Calculated properties

fluorine-terminated m-HfO2(-111) with a F surface density of 18.3 nm⁻², reaction Hf(acac)* + 3 F* → Hf vacancy + HfF3(acac)(g) at a top Hf atom (originally bonded to already come out onto the surface, 6.3 Å from its site, and has 6 F), reconstructed surface, 1.31 nm² cell by HSE06-D3(BJ)//r²SCAN+rVV10 (remark: not checked against measurements; the surface has many rebuilt forms, and lower ones may exist; the surface is metastable, as it has a lower form) -> desorption energy of the etch product 3.42 eV
rutile TiO2 supercell (8 formula units) containing 1 oxygen vacancy and 2 Sc substituting for Ti, most stable configuration found, (101)-oriented film coherently strained on IrO2, P1 symmetry, axes of the ideal rutile cell, monodomain, 0 K, fixed strain by LDA (remark: the same calculation in r2SCAN+rVV10 missed its lab check; undoped rutile TiO2 comes out much too soft) -> permittivity between fields of ±1 MV/cm (normal to the film) 41.4, polarization induced by 1 MV/cm (normal to the film, in the stiffer sense) 3.52 μC/cm², energy density stored at 1 MV/cm (normal to the film, in the stiffer sense) 1.75 J/cm³